PET-OMAD-S (machine-learned potential) gives tetragonal PbCdTi2 in I4/mmm, tetragonal a heat of formation of -0.02 eV per atom.

GW (G0W0 from PBE) predicts that trigonal SnSi4C5 in P3m1, trigonal has a computed minimum direct band gap of 3.390 eV.